| formula | method | remark | result |
|---|---|---|---|
| amorphous La69Hf23Sc8 oxide | r²SCAN+rVV10 | a learned potential made the glass | ρ 6.770 g/cc; tensile modulus 92.5 GPa; mean coordination of the cations 6.45; mean bond length 2.365 Å; formation energy -3.73 eV atom⁻¹ |
| amorphous Si2Te3Se5 | r²SCAN with HSE06's shift | a learned potential made the glass | n(1550 nm) 2.796 |
| amorphous SiAlON (31.1 at.% Si, 3.8 at.% Al, 59.2 at.% O and 5.9 at.% N) | r²SCAN | a learned potential made the glass | zero-frequency dielectric constant 4.43 |
| amorphous Zr49Si35Hf16 oxide | r²SCAN | a learned potential made the glass | zero-frequency dielectric constant 14.2 |
| amorphous Hf59Al18Zr18Ti5 oxide | r²SCAN with HSE06's shift | a learned potential made the glass | calculated E_g (Tauc) 4.61 eV; n(633 nm) 2.072 |
| amorphous Ta-Nb-O (cation ratio Ta:Nb = 58:42) | r²SCAN | a learned potential made the glass | zero-frequency dielectric constant 19.4 |
| amorphous SiZrCaON (26 at.% Si, 5 at.% Zr, 4.6 at.% Ca, 59.9 at.% O and 4.5 at.% N) | r²SCAN+rVV10 | a learned potential made the glass | ρ 2.881 g/cc; tensile modulus 78.1 GPa; mean coordination of the cations 4.53; mean bond length 1.859 Å; formation energy -2.96 eV atom⁻¹ |
| amorphous titanium strontium tantalum oxide (Ti0.51Sr0.42Ta0.07O1.615) | r²SCAN with HSE06's shift | a learned potential made the glass | calculated E_g (Tauc) 4.53 eV; n(633 nm) 1.999 |
| amorphous Te-Ga-Sb-Se (15 at.% Ga, 10 at.% Sb and 8 at.% Se, balance Te) | r²SCAN+rVV10 | a learned potential made the glass | ρ 5.543 g/cc; tensile modulus 21.0 GPa; average coordination number 2.71; mean bond length 2.745 Å; formation energy -0.101 eV atom⁻¹ |
| amorphous aluminum titanium oxide (Al0.75Ti0.25O1.625) | r²SCAN | a learned potential made the glass | zero-frequency dielectric constant 13.0 |
| amorphous hafnium tantalum zirconium aluminum oxide (Hf0.58Ta0.29Zr0.07Al0.06O2.115) | r²SCAN with HSE06's shift | a learned potential made the glass | calculated E_g (Tauc) 4.87 eV; n(633 nm) 2.112 |
| amorphous ITO (Sn:In = 60:40) | r²SCAN+rVV10 | a learned potential made the glass | ρ 6.664 g/cc; tensile modulus 118 GPa; mean coordination of the cations 5.80; mean bond length 2.104 Å; formation energy -1.76 eV atom⁻¹ |
| amorphous Zn27Nb26Ta25Zr22 oxide | r²SCAN with HSE06's shift | a learned potential made the glass | calculated E_g (Tauc) 4.49 eV; n(633 nm) 2.120 |
| amorphous Si46Y34Al20 oxynitride with 27% N | r²SCAN | a learned potential made the glass | formation energy -2.721 eV atom⁻¹ |
| amorphous B-N-C (38 at.% N and 5 at.% C, balance B, 2.523 g/cc) | r²SCAN | a learned potential made the glass | zero-frequency dielectric constant 8.37 |
| amorphous As34Ga27Se39 | r²SCAN+rVV10 | a learned potential made the glass | ρ 4.769 g/cc; tensile modulus 34.5 GPa; average coordination number 3.15; mean bond length 2.458 Å; formation energy -0.317 eV atom⁻¹ |
| amorphous aluminum barium hafnium oxide (Al0.41Ba0.3Hf0.29O1.495) | r²SCAN with HSE06's shift | a learned potential made the glass | calculated E_g (Tauc) 5.53 eV; n(633 nm) 1.809 |
| amorphous Ge-Te-Se (33 at.% Te and 18 at.% Se, balance Ge) | r²SCAN with HSE06's shift | a learned potential made the glass | n(1550 nm) 4.436 |
| amorphous IGTO (In:Sn:Ga = 51:35:14) | r²SCAN | a learned potential made the glass | zero-frequency dielectric constant 14.5 |
| amorphous Ga-Zr-O (cation ratio Ga:Zr = 83:17) | r²SCAN with HSE06's shift | a learned potential made the glass | n(633 nm) 1.937 |
| amorphous Al53Si39B8 oxynitride with 34% N | r²SCAN | a learned potential made the glass | zero-frequency dielectric constant 7.75 |
| amorphous Si0.873N0.127:H (37 at.% H, 1.890 g/cc) | r²SCAN with HSE06's shift | a learned potential made the glass; this method failed a lab check: refractive index | n(633 nm) 3.008 |
| amorphous Hf59Y31Ta10 oxide | r²SCAN | a learned potential made the glass | zero-frequency dielectric constant 19.3 |
| amorphous silicon zinc oxide (Si0.74Zn0.26O1.74) | r²SCAN | a learned potential made the glass | zero-frequency dielectric constant 5.17 |
| amorphous Al-Ta-O (cation ratio Al:Ta = 91:9) | r²SCAN+rVV10 | a learned potential made the glass | ρ 3.929 g/cc; tensile modulus 157 GPa; mean coordination of the cations 4.78; mean bond length 1.835 Å; formation energy -3.20 eV atom⁻¹ |
| amorphous silicon germanium boron oxide (Si0.39Ge0.35B0.26O1.87) | r²SCAN with HSE06's shift | a learned potential made the glass | calculated E_g (Tauc) 5.70 eV; n(633 nm) 1.527 |
| amorphous SiB2.125 (2.172 g/cc) | r²SCAN | a learned potential made the glass | zero-frequency dielectric constant 19.0 |
| amorphous silicon lithium oxide (Si0.72Li0.28O1.58) | r²SCAN+rVV10 | a learned potential made the glass | ρ 2.263 g/cc; tensile modulus 61.5 GPa; mean coordination of the cations 3.90; mean bond length 1.717 Å; formation energy -2.87 eV atom⁻¹ |
| amorphous hafnium titanium aluminum oxide (Hf0.49Ti0.3Al0.21O1.895) | r²SCAN+rVV10 | a learned potential made the glass | ρ 6.800 g/cc; tensile modulus 144 GPa; mean coordination of the cations 5.85; mean bond length 2.009 Å; formation energy -3.50 eV atom⁻¹ |
| amorphous Te-S-In (30 at.% S and 18 at.% In, balance Te) | r²SCAN+rVV10 | a learned potential made the glass | ρ 5.182 g/cc; tensile modulus 25.6 GPa; average coordination number 2.94; mean bond length 2.686 Å; formation energy -0.188 eV atom⁻¹ |
| amorphous Se-Ge (19 at.% Ge, balance Se) | r²SCAN with HSE06's shift | a learned potential made the glass; this method failed a lab check: Tauc gap, between like materials | calculated E_g (Tauc) 1.74 eV |
| amorphous silicon zirconium boron oxide (Si0.75Zr0.17B0.08O1.96) | r²SCAN+rVV10 | a learned potential made the glass | ρ 2.636 g/cc; tensile modulus 62.9 GPa; mean coordination of the cations 4.15; mean bond length 1.694 Å; formation energy -3.02 eV atom⁻¹ |